DFT results

1. monoclinic ordered Cs0.5Rb0.5Ga0.5In0.5O2 (P2/m, No. 10): DFT-PBEsol bulk modulus 101 GPa
2. tetragonal Al4BaGe2Si (P4/mmm, No. 123): SevenNet-l3i5 (machine-learned potential) (remark: doubtful: it relaxed to a cell whose proportions differ from the given one's by over 8%) bulk modulus 37 GPa